Crystal  Space group  System  Method  Remark  Surface formation energy [J m⁻²]
Sn6Mn6Hf  No. 191  (10-11) surface plane, 4.1 Å thick film  DFT (PBEsol)  -  1.43
Mg2Si  P4/nmm  (100) surface, 6.2 Å film  BLYP  doubtful: it includes the strain energy of another functional's geometry  0.65
Au2V3  No. 139  (1 1 0) surface plane, 8.6 Å thick film  r2SCAN meta-GGA  -  1.81
PtRh2Ru  No. 99  (1 1 0) surface plane, 7.6 Å thick film  TM  doubtful: it includes the strain energy of another functional's geometry  3.08